Calculated properties

Calculations on ZnCoF4 [P21/c] (at 300 K) with r2SCAN+U yield a third- to second-order force ratio F3/F2 in percent at classical thermal displacements of 22, a Γ_4ph as a percentage of Γ_total for heat-carrying phonons of 12 and a 100 × κC/(κP + κC) of 8.

Calculations on SrAl2Ge2O8 [P-3] (at 600 K) with r2SCAN meta-GGA yield a third- to second-order force ratio F3/F2 in percent at classical thermal displacements of 22, a Γ_4ph as a percentage of Γ_total for heat-carrying phonons of 24 and a 100 × κC/(κP + κC) of 18.

With r2SCAN+U, we obtain for CaCrO(PO4) [C2/c] (at 300 K) a third- to second-order force ratio F3/F2 in percent at classical thermal displacements of 13, a Γ_4ph as a percentage of Γ_total for heat-carrying phonons of 13 and a 100 × κC/(κP + κC) of 13.

Calculations on ZrS2 [#166] (temperature: 300 K) with r2SCAN+rVV10 yield a third- to second-order force ratio F3/F2 in percent at classical thermal displacements of 18, a Γ_4ph as a percentage of Γ_total for heat-carrying phonons of 8 and a 100 × κC/(κP + κC) of 1.

With r2SCAN+U+rVV10, we obtain for CrBr2 [C2/m] (at 300 K) a third- to second-order force ratio F3/F2 in percent at classical thermal displacements of 21, a Γ_4ph as a percentage of Γ_total for heat-carrying phonons of 25 and a 100 × κC/(κP + κC) of 2.

With r2SCAN+U, we obtain for AgCrO2F2 [#11] (temperature: 300 K) a third- to second-order force ratio F3/F2 in percent at classical thermal displacements of 20, a Γ_4ph as a percentage of Γ_total for heat-carrying phonons of 16 and a 100 × κC/(κP + κC) of 23.

With r2SCAN meta-GGA, we obtain for double perovskite Sr2GdNbO6 (temperature: 300 K) a third- to second-order force ratio F3/F2 in percent at classical thermal displacements of 15, a Γ_4ph as a percentage of Γ_total for heat-carrying phonons of 13 and a 100 × κC/(κP + κC) of 20.

Calculations on Ag2In2GeO6 [#12] (temperature: 600 K) with r2SCAN meta-GGA yield a third- to second-order force ratio F3/F2 in percent at classical thermal displacements of 22, a Γ_4ph as a percentage of Γ_total for heat-carrying phonons of 20 and a 100 × κC/(κP + κC) of 9.

Calculations on MgZrO3 [#161] (temperature: 300 K) with r2SCAN meta-GGA yield a third- to second-order force ratio F3/F2 in percent at classical thermal displacements of 15, a Γ_4ph as a percentage of Γ_total for heat-carrying phonons of 3 and a 100 × κC/(κP + κC) of 4.

Calculations on Mg2Al3CrS8 [#166] (temperature: 600 K) with r2SCAN meta-GGA yield a third- to second-order force ratio F3/F2 in percent at classical thermal displacements of 23, a Γ_4ph as a percentage of Γ_total for heat-carrying phonons of 8 and a 100 × κC/(κP + κC) of 9.

With r2SCAN meta-GGA, we obtain for Cu2HgSiSe3S [Cm] (at 300 K) a third- to second-order force ratio F3/F2 in percent at classical thermal displacements of 23, a Γ_4ph as a percentage of Γ_total for heat-carrying phonons of 22 and a 100 × κC/(κP + κC) of 8.

With r2SCAN meta-GGA, we obtain for CoNiSi4 [#123] (temperature: 600 K) a third- to second-order force ratio F3/F2 in percent at classical thermal displacements of 21, a Γ_4ph as a percentage of Γ_total for heat-carrying phonons of 10 and a 100 × κC/(κP + κC) of 2.

With r2SCAN+rVV10, we obtain for SnP2Se6 [R3] (at 300 K) a third- to second-order force ratio F3/F2 in percent at classical thermal displacements of 17, a Γ_4ph as a percentage of Γ_total for heat-carrying phonons of 7 and a 100 × κC/(κP + κC) of 3.

With r2SCAN meta-GGA, we obtain for pyrochlore Pt2In2O7 (temperature: 300 K) a third- to second-order force ratio F3/F2 in percent at classical thermal displacements of 11, a Γ_4ph as a percentage of Γ_total for heat-carrying phonons of 7 and a 100 × κC/(κP + κC) of 3.

With r2SCAN meta-GGA, we obtain for langasite-type Sr3Ga3TaSi2O14 (temperature: 600 K) a third- to second-order force ratio F3/F2 in percent at classical thermal displacements of 21, a Γ_4ph as a percentage of Γ_total for heat-carrying phonons of 23 and a 100 × κC/(κP + κC) of 52.

With r2SCAN meta-GGA, we obtain for Yb4OCl6 [#186] (temperature: 300 K) a third- to second-order force ratio F3/F2 in percent at classical thermal displacements of 21, a Γ_4ph as a percentage of Γ_total for heat-carrying phonons of 19 and a 100 × κC/(κP + κC) of 36.

Calculations on inverse spinel CoGa2O4 [#74] (temperature: 600 K) with r2SCAN+U yield a third- to second-order force ratio F3/F2 in percent at classical thermal displacements of 22, a Γ_4ph as a percentage of Γ_total for heat-carrying phonons of 7 and a 100 × κC/(κP + κC) of 5.

Calculations on RbTbSe2 [#166] (temperature: 300 K) with r2SCAN+rVV10 yield a third- to second-order force ratio F3/F2 in percent at classical thermal displacements of 21, a Γ_4ph as a percentage of Γ_total for heat-carrying phonons of 9 and a 100 × κC/(κP + κC) of 2.

Calculations on Ca6Se5S [C2/m] (at 600 K) with r2SCAN+rVV10 yield a third- to second-order force ratio F3/F2 in percent at classical thermal displacements of 25 and a Γ_4ph as a percentage of Γ_total for heat-carrying phonons of 14.

With r2SCAN+U, we obtain for NiCoF4 [Cmmm] (at 600 K) a third- to second-order force ratio F3/F2 in percent at classical thermal displacements of 28, a Γ_4ph as a percentage of Γ_total for heat-carrying phonons of 18 and a 100 × κC/(κP + κC) of 8.

With r2SCAN meta-GGA, we obtain for Sr3FeN3 [#63] (temperature: 300 K) a third- to second-order force ratio F3/F2 in percent at classical thermal displacements of 19, a Γ_4ph as a percentage of Γ_total for heat-carrying phonons of 6 and a 100 × κC/(κP + κC) of 6.

Calculations on Na2BaCuV2O8 [#15] (temperature: 300 K) with r2SCAN meta-GGA yield a third- to second-order force ratio F3/F2 in percent at classical thermal displacements of 16, a Γ_4ph as a percentage of Γ_total for heat-carrying phonons of 13 and a 100 × κC/(κP + κC) of 28.

With r2SCAN+rVV10, we obtain for Sr2CaP4 [Fdd2] (at 300 K) a third- to second-order force ratio F3/F2 in percent at classical thermal displacements of 20, a Γ_4ph as a percentage of Γ_total for heat-carrying phonons of 10 and a 100 × κC/(κP + κC) of 8.

Calculations on ordered Sn0.875Ge0.125O2 [#71] (temperature: 300 K) with r2SCAN meta-GGA yield a third- to second-order force ratio F3/F2 in percent at classical thermal displacements of 13 and a Γ_4ph as a percentage of Γ_total for heat-carrying phonons of 4.